First-principles data

At the RPBE ΔSCF on r2SCAN+rVV10 geometries level, a surface Mo atom (bonded to 10 Mo, and to O of the adsorbate; 1.2 Å below the adsorbate-free surface's top heavy atom) beside reacted Si(OEt)4 (split into C6H15O3Si (on Mo and O) and C2H5O (on Mo)) on 0.5 ML O(3-fold hollow)/Mo(110)-(2×1) (adsorbed at an areal density of 0.89/nm²) (remark: its lab check passed, but had no case like this; other products may be lower) shows a core-level Mo 3d5/2 binding energy (from the Fermi level, calibrated to one measured line) of 227.79 eV and a core-level Mo 3d5/2 binding-energy shift (relative to the substrate's own line) of -0.10 eV.